Task: estimate the r²SCAN result for the (010) surface of Fe2P2O7 (C2/m) (11.9 Å film) (remark: doubtful: the cells may differ in a second way, such as a distortion that only some of them made, so their differences needn't come from the stated change).
Answer: ionization energy 4.11 eV

Task: estimate the r2SCAN+D3(BJ) result for a rhombohedral InAgSe2(11-20) slab (R3m) (8.6 Å thick film).
Answer: ionization energy 5.70 eV

Q: What does optB88-vdW give for a cubic CuMgP(110) slab (F-43m) (4.1 Å thick film)?
A: The ionization energy is 3.59 eV.

Task: estimate the PBEsol result for a trigonal SnCd2S2Se(11-20) slab (P3m1) (9.9 Å thick film).
Answer: ionization energy 4.59 eV

Q: What does r²SCAN give for an orthorhombic MgSeO3(100) slab (Pnma) (11.8 Å thick film)?
A: The ionization energy is 6.91 eV.

Q: What does r²SCAN give for Cl substituting for S (site 1 of 2) in a sheet of TiS2I2 (1 in 12) (remark: doubtful)?
A: The ionization energy is 5.79 eV.

Q: What does r²SCAN give for a tetragonal Cs5HBr4(100) slab (I4/mmm) (10.1 Å thick film)?
A: The ionization energy is 3.90 eV.

Task: estimate the BEEF-vdW result for a cubic CoKRb2H6(110) slab (Fm-3m) (11.7 Å thick film).
Answer: ionization energy 2.95 eV